DFT results

According to r2SCAN molecular dynamics, the recoil ejection of F from the surface of H-passivated Si(110) (one H per top-layer Si) after substitution of F for H at 7.2 nm⁻² (kick along the outward normal to the F atom, which has 1 F-Si bond to the surface and lies 0.03 Å below the highest atom, 1.25 nm² cell at 0 K, one trajectory after a recoil of 7.181 eV) has a gain in potential energy (at 6.55 fs) of 1.43 eV, a gain in potential energy (at 14.22 fs) of 3.07 eV, a gain in potential energy (at 23.14 fs) of 4.22 eV, a gain in potential energy (at 33.64 fs) of 5.00 eV, a gain in potential energy (at 48.64 fs) of 5.68 eV and a gain in potential energy (at 66.64 fs) of 6.01 eV.
According to r2SCAN molecular dynamics, the recoil ejection of Hf from the surface of bare a-HfO$_2$ surface (kick along the outward normal to the Hf atom, which has 5 Hf-O bonds to the surface and lies 1.85 Å below the highest atom, 1.19 nm² cell at 0 K, one trajectory after a recoil of 19.41 eV) (remark: may be off, as the trajectory didn't conserve energy well; a learned potential made the glass) has a gain in potential energy (at 13.03 fs) of 1.94 eV, a gain in potential energy (at 23.82 fs) of 4.35 eV, a gain in potential energy (at 38.51 fs) of 7.14 eV, a gain in potential energy (at 54.97 fs) of 9.01 eV, a gain in potential energy (at 72.49 fs) of 10.88 eV and a gain in potential energy (at 98.27 fs) of 11.04 eV.